Computed values

According to r²SCAN+rVV10, the reaction O-Zr(MeCp)2(OMe)* + NH3 → O-Zr(MeCp)2(NH2)* + MeOH (co-reactant's ligand exchange; following O-H* + Zr(MeCp)2Me(OMe) → O-Zr(MeCp)2(OMe)* + CH4; the grafted Zr is bonded to one O of the surface) on α-cristobalite SiO2(101) with 4.9 single silanols per nm² (1.63 nm² cell) has a difference in surface-normal dipole per cell, reacted surface without any gaseous product minus the step's starting surface (positive towards the vacuum) of -0.07 e Å.
According to r²SCAN+rVV10, the etch step (*Si)SiBr3 + HF(g) → *SiH + SiBr3F(g) (HF breaking the last Si-Si back bond) on Si(111), with one H on each top Si atom (1.15 nm² cell) has a shift in the out-of-plane dipole per cell relative to the pre-step surface (positive toward vacuum, after reaction and loss of any volatile product) of 0.18 e Å.
At the r²SCAN+rVV10 level, the etch step (*Si)SiF3 + *Ge-F → *Si-*Ge + SiF4(g), where the two that stay were already bonded before the step (SiF4 leaving, with a neighbour's F; once the site has reacted with 2 F2) on (100)-oriented Si0.5Ge0.5 with a 2×1 surface whose dimer atoms each carry one F (Si site with initial bond lengths Si–F 1.56, 1.58, 1.60 Å and Si–Si 2.33 Å, 2.33 Å bond cleaved, 1.22 nm² cell) (remark: one random arrangement of the alloy) shows a change in surface-normal dipole per cell at the TS vs. the pre-reaction surface (outward positive) of 0.00 e Å, a Hirshfeld atomic charge q(Ge) of the reacting atom at the TS of 0.13 e and a Hirshfeld atomic charge q(F) of the reacting atom at the TS of -0.12 e.
According to r²SCAN+rVV10, the etch step (*Ge)GeCl3 + HF(g) + H2O(g) → *GeH + GeCl3F(g) + H2O(g) (HF breaking the last Ge-Ge back bond, with H2O as the proton's relay) on Ge(111):H (1 H per top Ge) (1.25 nm² slab model) has a change in surface-normal dipole per cell at the TS vs. the pre-reaction surface (outward positive) of 0.11 e Å, a Hirshfeld atomic charge q(F) of the reacting atom at the TS of -0.22 e, a Hirshfeld atomic charge q(O) of the reacting atom at the TS of -0.14 e and a shift in the out-of-plane dipole per cell relative to the pre-step surface (positive toward vacuum, after reaction and loss of any volatile product) of 0.45 e Å.